DFT results

RuSi (Pm-3m), free-standing 0.76 nm thick (111) film, 9 atomic layers, both faces Si-terminated; PBEsol + non-self-consistent spin-orbit coupling on rescaled r2SCAN geometries; density of states at the Fermi level 0.420 states/(eV atom)
gas-phase DEA reaction NbOCl + e⁻ → NbO⁻ + Cl; PBE0-D3(BJ)//ωB97X-D3(BJ) (remark: not checked against measurements); 0 K thermochemical limit for the reaction 3.48 eV
non-crystalline HfO₂ carrying 6.7 OH per nm² of surface, C atom (bonded to H and 2 N; C-N 1.33 to 1.34 Å) of intact adsorbed 1,2,4-triazole, coverage = 0.84/nm2; PBEsol ΔSCF on r2SCAN+rVV10 geometries (remark: its lab check passed, but had no case like this; one small patch, and a learned potential made the glass; less sure, as electrons probably drifted into a level that the hole pulls down); EB(C 1s) (adsorbate-free surface E_vac = 0, calibrated to one experimental line) 291.67 eV
hydroxylated (1̄11) surface of monoclinic ZrO₂, with 4.5 bridging OH groups per nm², reaction C5H7O2* + H* → Hacac at a full inhibitor layer of acetylacetone (enol) (bound by Hacac + OH* → C5H7O2* + H2O; 3.0 per nm²), in-plane cell area 1.33 nm²; optB88-vdW//r2SCAN+rVV10 (remark: r2SCAN+rVV10 missed its lab check on layers' densities and losses); reaction energy ΔE, products fully separated 2.29 eV
the reaction cyclo[CH2CH2CH2CH2CH]* → cyclo[CH2CH2CH2CHCH]* + H* on Ru(10-11); RPBE//rev-vdW-DF2; activation energy from the adsorbed reactant 0.11 eV
amorphous Si3N4 with 4.3 NH2 and 4.3 NH per nm², reaction [C2H2N3]* + Ru(tmm)(CO)3 → [C2H2N3]Ru(tmm)(CO)2* + CO (Ru(tmm)(CO)3 = tricarbonyl(trimethylenemethane)ruthenium) at a full inhibitor layer of 1,2,4-triazole (bound by triazole + NH2* → C2H2N3* + NH3; 3.4 per nm²), less one molecule per cell,, 1.16 nm² cell, gas at 10 Pa; transition-state theory on r2SCAN+rVV10 (remark: not checked against measurements; from a constrained structure, not a true saddle; its edge-sharing tetrahedra may be unusually reactive; one patch of a glass that a learned potential made; the slab has a lower form; with estimated vibrations); Arrhenius activation energy of the reaction from the adsorbed state at 250 °C 1.05 eV; log10 of the attempt frequency for reaction from the adsorbed state in s⁻¹ at 250 °C 13.5; log10(k/s⁻¹) from the adsorbed state at 250 °C 3.3; log10 of the reverse rate constant in s⁻¹ at 250 °C 12.0; log10 of the probability of reaction per gas-surface collision at 250 °C -7.5
gas-phase dissociative electron attachment e⁻ + SiMe2I → SiMe2 + I⁻; B2GP-PLYP-D3(BJ)//ωB97X-D3(BJ) (remark: not checked against measurements); 0 K thermochemical limit for the reaction -0.49 eV
F⁻-mediated Si–Si scission of Si(GeH₃)(SiH₃)(OH)-SiH₃ (a cluster representing SiGe) in aqueous medium, 3 additional explicit water molecules, 1 M etchant, associative mechanism; ωB97M-V/SMD//B3LYP-D4 (remark: this method missed its lab check); gas-phase electronic contribution to the activation free energy at 25 °C -112.5 kJ/mol; implicit-solvent correction to the activation free energy at 25 °C 103.6 kJ/mol; ZPE correction to the activation free energy at 25 °C 10.8 kJ/mol; thermal enthalpy part of the Gibbs energy barrier at 25 °C -4.7 kJ/mol; entropy term (-TΔS) of the free energy barrier at 25 °C 67.5 kJ/mol
gas-phase dissociative electron attachment e⁻ + HfCl4(NCMe) → HfCl4⁻ + MeCN, NCMe: acetonitrile; ωB97M-V//ωB97X-D3(BJ) (remark: not checked against measurements); 0 K thermochemical limit for the reaction -0.44 eV
an O vacancy with added 2 F near the interface of orthorhombic Hf0.5Zr0.5O2(100) on amorphous SiO2, 0.3 Å into the orthorhombic Hf0.5Zr0.5O2 from interface 1; HSE06 hybrid DFT (remark: one site in one model; not checked against measurements); passivation reaction energy (negative if exothermic) exchanging atoms with F2 molecules (Fermi level at mid-gap of orthorhombic Hf0.5Zr0.5O2) -6.73 eV; passivation reaction energy (negative if exothermic) from 2 HF, releasing H2 (Fermi level at mid-gap of orthorhombic Hf0.5Zr0.5O2) -0.92 eV
isolated neutral Ir–Bi diatomic system, lowest-lying state found, classical elastic scattering, repulsive part of the interaction, vs. relative kinetic energy; scalar-relativistic LDA (remark: not checked against measurements); momentum transfer cross-section σmt at a collision energy of 100 eV 6.02 Å²; momentum transfer cross-section σmt at a collision energy of 300 eV 4.06 Å²; momentum transfer cross-section σmt at a collision energy of 1000 eV 2.40 Å²; momentum transfer cross-section σmt at a collision energy of 3000 eV 1.39 Å²
polar orthorhombic (Pca21) Hf0.5Zr0.5O2 with Y on 6.25% of the cation sites, Gd on 6.25% of the cation sites and compensating vacancies on 3.12% of the O sites, stress-free, one quasi-random Hf14Zr14Y2Gd2O62 cell; GGA-PBEsol; orientationally averaged static dielectric constant, clamped cell 25.7; ε11^S (static, a = long axis) 21.8; static relative permittivity εr along the b axis at constant strain 25.9; ε33^S (static, polar axis c) 29.5
Al at the Σ5 (210)[001] symmetric tilt grain boundary in fcc Rh, number of solute atoms per unit GB area = 1.24 nm⁻²; RPBE (remark: the same calculation in r2SCAN missed its lab check); segregation energy at the most stable site, relative to the most stable site in bulk Rh (negative = bound) -0.28 eV
decomposition of adsorbed CHOH to adsorbed CH and adsorbed OH on Al/Ni-terminated NiAl(110); r2SCAN+rVV10//rev-vdW-DF2 (remark: not checked against measurements); reaction energy with each species adsorbed separately -1.30 eV
3C-SiC:As (F-43m, 0.926% of C sites, [As] = 4.5×10²⁰ cm⁻³), periodically repeated neutral dopants, lattice constants fixed at the undoped r2SCAN values, no SOC; r2SCAN meta-GGA (remark: the same calculation in HSE06 missed its lab check); EF − E_VBM 1.955 eV; optical effective mass of the conduction electrons 0.326 m_0; bare plasma frequency ωp 1.38 eV
the gas-phase reaction MoF6 + NH3 → MoF5(NH2) + HF; ωB97M-V//PBE0-D3(BJ) (remark: not checked against measurements); 298 K reaction enthalpy 30.5 kJ/mol; Gibbs free energy of reaction at 298 K and 1 bar 27 kJ/mol; Gibbs free energy of reaction at 500 K and 1 bar 25 kJ/mol; Gibbs free energy of reaction at 700 K and 1 bar 22 kJ/mol
diamond cubic silicon, interstitial Li adjacent to a substitutional Zn impurity, global-minimum configuration found for each charge state; HSE06 hybrid DFT; change in defect formation energy at -1.5% volumetric strain under hydrostatic deformation, charge state -1, Fermi level at the VBM 68 meV; change in defect formation energy at +1.5% volumetric strain under hydrostatic deformation, charge state -1, Fermi level at the VBM -69 meV; strain-induced change in formation energy of the defect in charge state -1 with the Fermi level at the valence band maximum, most favourable orientation, (001) biaxial strain of -2% 16 meV; strain-induced change in formation energy of the defect in charge state -1 with the Fermi level at the valence band maximum, most favourable orientation, (001) biaxial strain of +2% -287 meV; formation enthalpy change of the defect in charge state -1 with uniaxial loading along [110] to -1% strain, preferred orientation, Fermi energy at the valence-band edge -53 meV; formation enthalpy change of the defect in charge state -1 with uniaxial loading along [110] to +1% strain, preferred orientation, Fermi energy at the valence-band edge -72 meV
4H-silicon carbide, interstitial O adjacent to B replacing C, 4H polytype, charge 0, spin 1/2, on the hexagonal site of C, about Cs symmetry, nucleus: O with 1 B at 1.40 Å and 2 Si at 1.63 to 1.85 Å, part of the defect, 1.4 Å from the atom with the most spin; HSE06 hybrid DFT (remark: this charge is never the stable one); ¹⁷O A-tensor eigenvalue of smallest magnitude -45.9 MHz; intermediate-magnitude principal value of the ¹⁷O hyperfine tensor -46.4 MHz; ¹⁷O A-tensor eigenvalue of largest magnitude -90.7 MHz; core spin-polarisation contribution to A_iso(¹⁷O) 10.6 MHz
gas-phase DEA reaction CrOCl₂ + e⁻ → CrCl₂⁻ + O; PBE0-D3(BJ)//ωB97X-D3(BJ) (remark: not checked against measurements); 0 K thermochemical limit for the reaction 1.87 eV
α-quartz SiO₂(0001) with a geminal silanol density of 9.7 nm⁻², surface O atom (bonded to H and Si, and to Zr of the adsorbate; donating an H bond to O; 0.1 Å above the adsorbate-free surface's top heavy atom; one of 2 alike) beside intact adsorbed ZrCl4, coverage = 0.70/nm2; HSE06 ΔSCF on r2SCAN+rVV10 geometries (remark: its lab check passed, but had no case like this); EB(O 1s) (adsorbate-free surface E_vac = 0, calibrated to one experimental line) 538.92 eV; O 1s relative binding energy (substrate line set to zero) 0.94 eV
nitrogen incorporated in place of oxygen in an amorphous Ga-Zn-O network (Ga-to-Zn ratio of 1 to 1), fourfold O site in the pristine host, with Ga at 1.83 Å and Zn at 1.97, 2.07 and 2.31 Å; HISS (remark: a learned potential made the glass; not checked against measurements, and a related check on crystals missed; a single hole may be bound too weakly; one site in one model); effective correlation energy U 0.57 eV
non-crystalline Al₂O₃ with 7.2 surface OH groups per square nanometer, reaction CHO2* + H* → HCOOH at a full inhibitor layer of HCOOH (bound by HCOOH + OH* → CHO2* + H2O; 4.5 per nm²), in-plane cell area 1.11 nm²; r2SCAN+rVV10 (remark: one patch of a glass that a learned potential made; other bonds change too; the slab has a lower form); Bader partial charge on the reacting Al atom in the transition-state structure 2.58 e; Bader partial charge on the reacting H atom in the transition-state structure 0.67 e
anatase TiO2 with 1 Zn for Ti and 2 Sb for Ti in 8 formula units, lowest arrangement found, stress-free, space group P2, the ideal anatase cell's axes a ≤ b, single domain at 0 K and fixed strain; GGA-PBEsol (remark: the same calculation in r2SCAN+rVV10 missed its lab check); smallest principal value of the zero-frequency dielectric tensor 19.6; intermediate principal component of the diagonalized static dielectric tensor 28.8; highest principal value of the static permittivity tensor 37.0
bare TiN(100), ordered monolayer of the thiol C12H10S (R-SH → RS* + ½ H2, R = biphenyl-4-yl), 3.2 molecules per nm², 2 per cell; rev-vdW-DF2; average number of bonds to the surface 2 per molecule; mean molecule–substrate sulfur–titanium bond distance 2.64 Å
isolated neutral Te–I diatomic system, unrestricted formalism, lowest electronic state obtained; scalar-relativistic ωB97M-V (remark: unlike r2SCAN's); difference between the numbers of majority- and minority-spin electrons at 0.35 Å 1; difference between the numbers of majority- and minority-spin electrons at 0.9 Å 3
monoclinic B₄La₂Ni₅ (C2/m, no. 12), structure optimized with r2SCAN, axes chosen so that a > c > b; LAK + Boltzmann transport with a constant mean free path (remark: the same calculation in r2SCAN missed its lab check; so anisotropic that a polycrystal's value can lie far from the mean); ordinary Hall effect (OHE) coefficient averaged over orientations at 295 K (weak field, negative for electrons) -0.006 ×10⁻¹⁰ m³/C
reactant complex of the gas-phase reaction HfCp2Cl2 + HOSiH2OSiH2OH → Hf(OSiH2OSiH2OH)Cp2Cl + HCl, singlet; second reactant: a molecular model of a pair of neighbouring silanols; surface modeled: silica; ωB97X-D3(BJ); length of the Hf–Cl bond that is cleaved in the reaction 2.46 Å; MBO of the Hf–Cl bond that breaks in the reaction 0.81; length of the H–O bond that is cleaved in the reaction 0.97 Å; MBO of the H–O bond that breaks in the reaction 0.88; r_Hf–O (bond formed during the reaction) 3.97 Å; MBO(Hf–O) for the bond formed during the reaction 0.05
amorphous phase of In-Ga-Zn-O with 1:1:2 cation stoichiometry, O atom (bonded to 1 Ga and 2 Zn; 2.92 Å from the defect) at interstitial H (charge -1; as a hydroxyl; nearest metals Zn at 2.4 Å, Ga at 2.6 Å, Ga at 2.7 Å, Zn at 3.0 Å and Ga at 3.0 Å); LAK on r2SCAN geometries (remark: such values missed their lab check; a learned potential made the glass; metals trap two of the electrons, and in HSE06 such forms are almost never as stable as charge +1; the sign means little, as η is near 1); ¹⁷O C_Q 4.09 MHz
gas-phase DEA reaction CFClI₂ + e⁻ → CClI₂⁻ + F; r2SCAN-D4//ωB97X-D3(BJ) (remark: not checked against measurements); 0 K thermochemical limit for the reaction 1.92 eV
Mg in place of one Co atom in the top plane of the ferromagnetic Co(0001) surface, magnesium relaxes away from the ideal site; rev-vdW-DF2; height of Mg relative to the top atomic plane of the clean surface 0.83 Å; Δr(Mg) relative to the lattice site 0.83 Å; d_min(Mg–Co) 2.65 Å; net Bader charge of Mg 1.34 e; change in the slab's magnetic moment -2.5 μB; maximum displacement of the host atoms 0.04 Å
Si–N scission by H₃PO₄(aq) at Si(NH₂)₂-NH in cyclo-Si(NH₂)₂NH(SiH₂NH) (Si3N4 cluster model), 3 additional explicit water molecules, 1 M etchant, associative mechanism; ωB97M-V/C-PCM//B3LYP-D4 (remark: this method missed its lab check; in ωB97M-V/SMD it lies below a neighboring minimum, so is no barrier from that side); ΔG(TS2, 2 H transfers) vs. separated reactants at 25 °C -31.4 kJ/mol
perovskite SrHfO₃ supercell of 8 formula units with 2 Hf replaced by Ta and 1 Sr removed, most favorable arrangement found, cell and ions relaxed, space group P1, referred to pseudo-cubic axes a ≤ b ≤ c; r2SCAN+rVV10 (remark: not checked against measurements); lattice parameter a 4.038 Å; b-axis lattice constant 4.047 Å; unit cell parameter c 4.058 Å; formula-unit volume 66.31 Å³; mean angle subtended at a shared anion by adjacent octahedral cations 161.1 deg; largest departure of a unit-cell angle from 90° 0.2 deg